Calculations on orthorhombic lithium manganese dioxide (+1.5% equibiaxial strain in (010), other strain components zero) with PET-OMat-S+D3(BJ) (machine-learned potential) yield an E(ε) − E(0) of 4.141 meV per atom and a direction-averaged in-plane stress σ<sub>ip</sub> (positive for tension) of 4.547 GPa. Calculations on rhombohedral Bi1 Li2 Nb1 O6 (R3) with MACE-MPA-0 (machine-learned potential) (remark: without LO-TO splitting) yield a highest phonon wavenumber at q = 0 (without LO–TO splitting) of 675 cm^-1. With PET-OMat-S (machine-learned potential), we obtain for Gd2Au2GaBi (P-6m2) a shear modulus (VRH average) of 28.56 GPa, a Hill Young's modulus E<sub>H</sub> of 74.22 GPa, a C<sub>11</sub> of 129.6 GPa, a C<sub>12</sub> of 69.11 GPa, a C<sub>13</sub> of 42.16 GPa and a C<sub>33</sub> of 57.27 GPa. Calculations on rhombohedral Br1 K1 O3 (R3m) (biaxial ε<sub>∥</sub> = -2%, (0001) plane) with PBE+D3 yield an electron effective mass of 0.70 m_e.